[HSE06] Zn4MgS3Te2 in Cm: average bond length from S to its 4 closest atoms = 2.407 Å